Calculated properties

NiTiGe (P6̄2m) was studied in PBEsol, where its density of states within about 0.2 eV of the Fermi level equals 0.661 states/eV per atom, its shear modulus (Hill average) equals 86.77 GPa, its Young's modulus (Hill average) equals 223.5 GPa, its elastic constant C11 equals 272.5 GPa, its elastic constant C12 equals 118.7 GPa and its elastic constant C13 equals 133.9 GPa.
Within PBEsol, TaIr2Cu (I4/mmm) (+1.6% biaxial strain in the (001) plane) is found to have a density of states within about 0.2 eV of the Fermi level of 0.511 states/eV per atom, a mean Fermi velocity of 5.294 10⁵ m/s, an energy relative to the unstrained cell of 4.846 meV/atom and a mean in-plane stress, positive in tension of 3.370 GPa.